First-principles data

Formula & Case & Method & Remark & Segregation energy from the film center, negative if favorable [eV per Sm] \\
\hline
freestanding (1̄11)-oriented monoclinic HfO₂ (P21/c) thin film with a thickness of 6 cation layers & clean surfaces, 2 Sm substituting for Hf and 1 O vacancy per 44 Å² cell, dopants in the subsurface (second) cation layer & r²SCAN on r²SCAN+rVV10 geometries & the same calculation in r2SCAN+rVV10 missed its lab check; includes a move of the O vacancy to the surface & -0.473 \\
unsupported (100) nanosheet comprising 6 cationic layers of orthorhombic Pca21-ZrO₂ & polarization axis c, 1×2 in-plane supercell, no surface passivation, 2 Zr replaced by Sm plus 1 O vacancy per 51 Å², substitution in the cation layer nearest the surface & PBEsol on r²SCAN+rVV10 geometries & the same calculation in r2SCAN+rVV10 missed its lab check; the doped film is only metastable; the doped film is only metastable with the dopants in the middle; includes a rearrangement of a face with the dopants in the middle & -0.619 \\